Computed values

r²SCAN predicts that cubic neptunium hexaboride (Pm-3m) has a largest sphere-integrated spin magnetic moment of 3.79 Bohr magnetons.

r2SCAN+U predicts that monoclinic Na4Fe2O5 (P21/c) has a largest sphere-integrated spin magnetic moment of 3.64 Bohr magnetons and an energy by which the best altermagnetic configuration is favored over the best non-altermagnetic one of -0.4 meV per magnetic atom.